Task: estimate the PBEsol result for NiIrW₂ (space group P4/mmm) (remark: without LO-TO splitting).
Answer: highest-frequency Γ mode without LO–TO splitting 214 cm⁻¹

Task: estimate the PBEsol result for B₇NSb₆ (space group R3).
Answer: atomic volume 16 Å³ per atom

Q: What does PBEsol give for ordered CdSn₀.₅Si₀.₅P₂ (space group I-4) (-2.4% biaxial strain in the (110) plane)?
A: The strain energy is 11.13 meV atom⁻¹ and the mean biaxial stress (tension positive) is -3.253 GPa.

Q: What does r2SCAN give for Pd₂PtTi (space group P4/mmm)?
A: The heat of formation is -0.8 eV per atom.